Computed values

OsSbTe in P2₁/c, #14 was studied in an optimally tuned hybrid (PBE-based, with a spin-orbit correction), where its theoretical excess of the least direct gap over the band gap, by the optimally tuned hybrid equals 0.29 eV. Ag₃AsO₄ in P3̄m1, #164 (permittivity: HSE06) was studied in an optimally tuned hybrid (PBE-based, from HSE06's permittivity, with a spin-orbit correction), where its theoretical excess of the least direct gap over the band gap, by the optimally tuned hybrid equals 0.48 eV. Mg6SiO8 in Fm-3m was studied in an optimally tuned hybrid (PBE-based), where its theoretical excess of the least direct gap over the band gap, by the optimally tuned hybrid equals 0.02 eV, its tuned share of exact exchange at short range equals 34.5 % and its spread of the Wannier function that it's tuned on equals 0.85 Å². Within an optimally tuned hybrid (PBE-based), Li2Ti6O13 in C2/m is found to have a theoretical excess of the least direct gap over the band gap, by the optimally tuned hybrid of 0.00 eV, a tuned share of exact exchange at short range of 20.2 % and a spread of the Wannier function that it's tuned on of 1.11 Å². Within an optimally tuned hybrid (PBE-based, with a spin-orbit correction), O₄Y₂ in C2/m, #12 is found to have a theoretical excess of the least direct gap over the band gap, by the optimally tuned hybrid of 0.15 eV. Within an optimally tuned hybrid (PBE-based, with a spin-orbit correction), BaF₄OTi in Pbcm, #57 is found to have a theoretical excess of the least direct gap over the band gap, by the optimally tuned hybrid of 0.00 eV. Within an optimally tuned hybrid (PBE-based, with a spin-orbit correction), As₃Cd₂Ge₂P in C2, #5 is found to have a theoretical excess of the least direct gap over the band gap, by the optimally tuned hybrid of 0.00 eV. Within an optimally tuned hybrid (PBE-based, with a spin-orbit correction), LaAgZnAs2 in P3m1 is found to have a theoretical excess of the least direct gap over the band gap, by the optimally tuned hybrid of 0.00 eV. Within an optimally tuned hybrid (PBE-based, with a spin-orbit correction), orthorhombic CaHfO₃ is found to have a theoretical excess of the least direct gap over the band gap, by the optimally tuned hybrid of 0.00 eV. Within an optimally tuned hybrid (PBE-based), MgBeSi2P4 in I-4 is found to have a theoretical excess of the least direct gap over the band gap, by the optimally tuned hybrid of 0.00 eV, a tuned share of exact exchange at short range of 24.6 % and a spread of the Wannier function that it's tuned on of 2.75 Å².